Simulation summary

Task: estimate the r²SCAN+rVV10 result for bis(ethylcyclopentadienyl)ruthenium adsorbed on a full inhibitor layer of thiophene (bound by thiophene → C4H4S*; 2.5 per nm²), less one molecule per cell, on bare Ru(0001) (1.57 nm² cell) (remark: not checked against measurements).
Answer: molecular ΔE_ads (negative for binding) -1.21 eV

Q: What does r²SCAN+rVV10 give for diethyl disulfide adsorbed on a-SiO2 (4.1 OH/nm²) (slab cell with a surface area of 1.45 nm²) (remark: not checked against measurements; one patch of a glass that a learned potential made; the slab has a lower form)?
A: The molecular ΔE_ads (negative for binding) is -1.04 eV.

Q: What does optB88-vdW//r²SCAN+rVV10 give for H2O adsorbed on a full inhibitor layer of chlorotrimethylsilane (bound by SiMe3Cl → SiC3H9* + Cl*; 2.0 per nm²) on bare W(110) (1.48 nm² cell) (remark: r2SCAN+rVV10 missed its lab check on layers' densities and losses; includes a rearrangement of the surface)?
A: The molecular ΔE_ads (negative for binding) is -0.55 eV.

Task: estimate the r²SCAN+rVV10 result for MoCl5 adsorbed on a full inhibitor layer of CF3C2H4SH (bound by CF3C2H4SH + OH* → C3H4SF3* + H2O; 2.7 per nm²) on amorphous Al2O3 with 7.2 OH per nm² (1.11 nm² cell) (remark: not checked against measurements; one patch of a glass that a learned potential made; the slab has a lower form).
Answer: molecular ΔE_ads (negative for binding) -1.85 eV